Calculated properties

low-density a-InGaZnO4 (ρ = 5.24 g/cm³), O atom (bonded to 2 In and 1 Ga; 3.54 Å from the defect) at an O vacancy holding two H (charge +2; as one H on metal and a hydroxyl; the missing O was bonded to 2 Ga and 2 Zn; nearest metals Ga at 1.8 Å, Ga at 1.9 Å, Zn at 2.6 Å, Zn at 3.4 Å and Zn at 3.6 Å)
functional: r²SCAN
remark: such values missed their lab check; a learned potential made the glass; includes a lasting rearrangement of the glass
NQCC C_Q for ¹⁷O: 5.67 MHz
quadrupole asymmetry parameter η: 0.28